Simulation summary

Within TASK, a Si vacancy with added 3 H near the interface of HfO2/SiO2 on Si(001) (3.0 Å into the Si from interface 1, the upper (001) face of Si against SiO2) (remark: one site in one model; the same calculation in HSE06 missed its lab check) is found to have a (+1/0) charge transition level above the Si VBM of 0.06 eV and a (0/-1) charge transition level above the Si VBM of 0.85 eV.